[r2SCAN+SOC] ZrTaSi (space group I4/mmm), (001) surface, 21.9 Å film: density of states within about 0.2 eV of the Fermi level = 0.552 states/eV per atom
[optB88-vdW] Zr3CoNi2Al3, (10-10) film, about 12 Å thick (on the ordered crystal's own axes): density of states within about 0.2 eV of the Fermi level = 0.816 states/eV per atom